Simulation summary

Crystal	Space group	Method	Remark	Net magnetic moment [μB/atom]
ErPO4	I41/amd	r2SCAN	4f moments left out	0.00
Li2PdSi3	No. 194	r2SCAN	-	0.00
BeCo2O4	No. 227	r2SCAN	-	0.00
CsRbIrGe	No. 156	r2SCAN	-	0.00